Computed values

PET-OMat-S (machine-learned potential) run on Al5NP3As [Cm] (remark: without LO-TO splitting) finished: top zone-centre optical mode = 626 cm^-1
PET-MAD-S 1.6 (machine-learned potential) run on trigonal Al5GaP6 [P31m, No. 157], (0001)-plane biaxial strain: +0.8% (remark: without LO-TO splitting) finished: top zone-centre optical mode = 428 cm^-1
DFT (LDA) run on Janus SnSSe [P3m1], +0.75% biaxial strain in the (0001) plane (remark: without LO-TO splitting) finished: top zone-centre optical mode = 305 cm^-1
PBE+D3(BJ) run on hexagonal WMoS4 [P-6m2, No. 187], 1.5 GPa (remark: without LO-TO splitting) finished: top zone-centre optical mode = 471 cm^-1
SevenNet-0 (machine-learned potential) run on MoGeO4 [Cmmm] (remark: doubtful: it relaxed to a cell whose proportions differ from the given one's by over 8%; without LO-TO splitting) finished: top zone-centre optical mode = 726 cm^-1
MEAM (force field) run on trigonal Pt2Al3 [P-3m1, No. 164], (0001)-plane biaxial strain: -2.4% (remark: without LO-TO splitting) finished: top zone-centre optical mode = 430 cm^-1
CHGNet 0.3.0 (machine-learned potential) run on monoclinic MnNbO4 [P2/c, No. 13] (remark: not the ground state; without LO-TO splitting) finished: top zone-centre optical mode = 700 cm^-1
SevenNet-l3i5 (machine-learned potential) run on tetragonal Zn2SSe [P-4m2, No. 115], uniaxial [100] strain of -0.5% (remark: without LO-TO splitting) finished: top zone-centre optical mode = 268 cm^-1
GFN1-xTB (tight binding) run on In6SbAs2P3 [P31m] (remark: without LO-TO splitting) finished: top zone-centre optical mode = 327 cm^-1
SevenNet-0+D3(BJ) (machine-learned potential) run on trigonal InGa7Te8 [P3m1, No. 156] (remark: without LO-TO splitting) finished: top zone-centre optical mode = 256 cm^-1
SevenNet-0 (machine-learned potential) run on orthorhombic TaNb5N6 [Imm2, No. 44] (remark: without LO-TO splitting) finished: top zone-centre optical mode = 588 cm^-1
PET-OMat-S (machine-learned potential) run on A15 V3Si [Pm-3n, No. 223], 8 GPa (remark: without LO-TO splitting) finished: top zone-centre optical mode = 367 cm^-1
DFT-PBE run on L12 Au3Cu, (001)-plane biaxial strain: +1% (remark: without LO-TO splitting) finished: top zone-centre optical mode = 151 cm^-1
DFT-PBEsol run on orthorhombic InB2AlP4 [Amm2, No. 38], +2% strain along [001], no Poisson relaxation (remark: without LO-TO splitting) finished: top zone-centre optical mode = 646 cm^-1
Stillinger-Weber (force field) run on rhombohedral Cd2SSe [R3m, No. 160], (0001)-plane biaxial strain: +1% (remark: without LO-TO splitting) finished: top zone-centre optical mode = 359 cm^-1
DFT-PBEsol run on hexagonal CaPd5 [P6/mmm, No. 191], (0001)-plane biaxial strain: -1.6% (remark: without LO-TO splitting) finished: top zone-centre optical mode = 306 cm^-1